filled beta-Mn-type Pd2Mo3N, sulfur atom occupying a nitrogen lattice site, 1-in-4 replacement | GGA-PBEsol | substitution energy: 1.12 eV
Ag2SrTe2 (010) (space group C2/c), d_slab = 8.8 Å | HISS | calculated band gap: 2.12 eV
Cu3Ge (space group I4/mmm), (100) surface, 11.0 Å film | HSE06 (remark: doubtful: it includes the strain energy of another functional's geometry) | surface energy: 1.16 J/m²
Ga2PdHf6 (10-10) (space group P-62m), d_slab = 6.7 Å | GGA-PBEsol | surface energy: 2.11 J/m²
InZnLa2 (110) (space group P4/mmm), d_slab = 8.0 Å | rev-vdW-DF2 (remark: doubtful: it includes the strain energy of another functional's geometry) | surface energy: 0.92 J/m²
AuPd5 (100) (space group C2/m), d_slab = 6.8 Å | AM05 | density of states within about 0.2 eV of the Fermi level: 2.210 states/eV per atom
CdPb4Se2Te3 (space group Cm) | HSE06 | lattice constant a: 7.704 Å | lattice constant b: 4.447 Å | lattice constant c: 18.29 Å
Sr4RhAg (space group C2/c), (010) surface, 14.4 Å film | HSE06 | calculated band gap: 0.00 eV
ordered Cd0.25Hg0.5Zn0.25Te (space group P-4m2), neutral missing cadmium atom, 32-atom supercell | r²SCAN | mean outward shift of the defect site's first shell of neighbours: -0.269 Å | largest shift of a host atom: 0.270 Å
MnZn2N3 (space group Cmc21), (110) surface, 9.4 Å film | GGA-PBEsol (remark: not the ground state) | net magnetic moment: 0.31 μB per atom
In3Ga2Te5 (space group C2/m), neutral In-on-Te antisite (site 1 of 3), 30-atom cell | BEEF-vdW | density of states within about 0.4 eV of the Fermi level: 0.366 states/eV per atom
EuHgPb (space group P63mc), (10-10) surface, 4.3 Å film | r²SCAN | net magnetic moment: 2.46 μB per atom
CoCeGe3, (100) film, slab thickness of about 11 Å | SOGGA | work function: 4.01 eV
D019 Ti3Sn (space group P63/mmc), (10-11) surface, 3.4 Å film | r²SCAN+SOC | work function: 3.77 eV
Al2Cu3NiHf2 (space group P3m1) | r²SCAN | lattice constant a: 4.153 Å | lattice constant c: 7.907 Å
Ba2HgAsBi (space group Cc), neutral interstitial hydrogen, vs. pure elements, 30 atoms/cell | r²SCAN | formation energy: 0.71 eV